r2SCAN meta-GGA predicts that an H atom (neighbours Ga at 1.62 Å (which has 3 O), In at 2.10 Å (4 O); nearest O at 2.60 and 2.69 Å) at an O vacancy holding one H (charge 0; as H on metal; the missing O was bonded to 2 In and 1 Ga; nearest metals In at 1.9 Å, Ga at 2.0 Å, In at 2.2 Å, Zn at 3.9 Å and Zn at 3.9 Å) in a-InGaZnO4 (low density, 5.53 g/cc) (remark: a learned potential made the glass; this form is never the stable one in HSE06) has a local s spin magnetization inside the PAW sphere of 0.023 electrons.